Calculated properties

Task: estimate the LDA result for a (010)-oriented surface of Cs2AgNbS4 (space group Fddd) (10.6 Å slab).
Answer: EA 3.26 eV

Task: estimate the r²SCAN+D4 result for the (311) surface of CaF2 (space group Fm-3m) (21.2 Å film).
Answer: EA 1.06 eV

Task: estimate the PBEsol result for Ag2GeSiTe4 (space group Fmm2) (remark: doubtful: the average over energy may be far from the value at the Fermi level itself, and can even change the other way).
Answer: mean density of states in a window of roughly ±0.4 eV centred on E_F 0.145 states/eV per atom

Task: estimate the WC result for La2Pd5Pt3Al6 (space group Pm) (remark: doubtful: it includes the strain energy of another functional's geometry).
Answer: E_f -0.92 eV atom⁻¹

Q: What does r²SCAN give for V4Cr3Ru (space group Pmmm)?
A: The atomic volume is 12.5 A^3/atom.

Q: What does BEEF-vdW give for a (110)-oriented surface of NbRuCu (space group I4mm) (4.6 Å slab) (remark: doubtful: it includes the strain energy of another functional's geometry)?
A: The specific surface energy is 1.98 J/m^2.

Task: estimate the r²SCAN+SOC result for a (110)-oriented surface of HfNb2Mo (space group P4/mmm) (9.1 Å slab).
Answer: electron work function 4.40 eV

Task: estimate the PBEsol result for Y at the La position in SrLaNiO4 (space group Cmcm) (1 out of 4).
Answer: mean density of states in a window of roughly ±0.4 eV centred on E_F 0.199 states/eV per atom, DOS spin polarization near E_F -8.31 %, total spin moment m_s of the cell 1.531 Bohr magnetons and highest spin moment of any atom 0.352 Bohr magnetons

Task: estimate the r²SCAN result for lukechangite-(Ce) (Na3Ce2C4O12F).
Answer: calculated VBM–CBM gap 0.98 eV

Task: estimate the r²SCAN+D3(BJ)-ATM result for ZrSn4S10 (space group C2/m).
Answer: orientationally averaged effective hole mass (harmonic average) 0.886 m0

Task: estimate the HSE06 result for Sn2Te5 (space group C2/m).
Answer: calculated VBM–CBM gap 0.77 eV

Q: What does LDA give for Ta2ZnCl6 (space group C2/m) (remark: doubtful: the average over energy may be far from the value at the Fermi level itself, and can even change the other way)?
A: The mean density of states in a window of roughly ±0.4 eV centred on E_F is 0.269 states/eV per atom.

Task: estimate the OFR2 result for a neutral Si-on-Ni antisite defect in ScRuNiSi2 (space group I-4m2) (cell size N_atoms = 25).
Answer: mean density of states in a window of roughly ±0.4 eV centred on E_F 0.504 states/eV per atom

Q: What does optB88-vdW give for strontium scandate (SrSc2O4) (space group Cmcm)?
A: The calculated VBM–CBM gap is 2.80 eV.

Q: What does HSE06 give for a (100)-oriented surface of CsLiCdTe2 (space group I-4m2) (11.5 Å slab)?
A: The calculated VBM–CBM gap is 2.19 eV.

Q: What does PET-OMat-S (machine-learned potential) give for Au3Ag3Ga (space group P63/m)?
A: The atomic volume is 17.7 A^3/atom.

Task: estimate the r²SCAN result for Cd2Hg2SeTeS2 (space group Cm).
Answer: average distance d_avg from S to the 4 nearest atoms 2.593 Å

Task: estimate the PBEsol result for a neutral Br vacancy in Rb2NaRhBr6 (space group P-3m1) (30-atom cell).
Answer: calculated largest energy gap near the Fermi level 0.706 eV and calculated HOMO-LUMO gap 0.706 eV

Task: estimate the r²SCAN result for a (110)-oriented surface of Au5CuBi4 (space group I4) (12.1 Å slab).
Answer: calculated VBM–CBM gap 0.00 eV

Q: What does HSE06 give for a (010)-oriented surface of Mg2CdZnO4 (space group Cm) (8.3 Å slab)?
A: The average nearest-neighbor distance ⟨d_NN⟩ is 1.954 Å, the vertical distance between the film's topmost and bottommost nuclei is 6.994 Å and the separation of the closest pair of atoms is 1.873 Å.

Q: What does PET-OMAD-S (machine-learned potential) give for Ga at the Si position in Sr5Ge2Si (space group I4/mcm) (1 out of 4)?
A: The substitution energy E_sub is 0.33 eV.

Task: estimate the HSE06 result for C at the P position in Rb2Mg3GeP4 (space group C222) (1 out of 16).
Answer: substitution energy E_sub 3.69 eV

Q: What does r²SCAN give for PdPt9Al6 (space group Cm) (close pair)?
A: The mean density of states in a window of roughly ±0.4 eV centred on E_F is 0.278 states/eV per atom and the E_int of the pair (< 0 for attraction) is 0.010 eV.

Q: What does r²SCAN give for PtCo8 (space group I4/mmm)?
A: The calculated VBM–CBM gap is 0.00 eV.